First-principles data

dissociation of adsorbed MoO2Br2 into adsorbed MoOBr2 and O on C2H5-precovered Mo(110) (3.6 C2H5 per nm²), 1.12 nm² of surface per periodic cell
functional: rev-vdW-DF2
remark: this method missed its lab check on clean surfaces' barriers; the layer rearranges into a higher form than its reference, and a lower one may exist
energy of the transition state relative to the gas-phase reactant: -4.66 eV
energy of the transition state less that on the clean surface, both relative to the gas: 0.42 eV

the reaction Ru(tmm)(CO)3* → Ru(CO)3* + tmm* on Ru(0001) precovered with 10.1 H per nm², 1.59 nm² cell, tmm: trimethylenemethane
functional: RPBE//rev-vdW-DF2
remark: the search may have missed a lower arrangement of the layer; DFT didn't follow the whole path
energy of the transition state relative to the gas-phase reactant: 0.33 eV